Simulation summary

compound & system & functional & remark & stored energy of the relaxed damage [eV] \\
\hline
aluminum oxide (Al$_{2}$O$_{3}$) & recoiling O atom, corundum lattice, 190-atom box at 0 K, 56.3 eV transferred to an atom with 4 bonds to Al, knock-on direction roughly 3° from [10-10], 39° from heading straight at a bonded atom, O atom 2.9 Å ahead lying 0.2 Å off the initial line of flight, single simulation & r2SCAN & not checked against measurements & 11.47 \\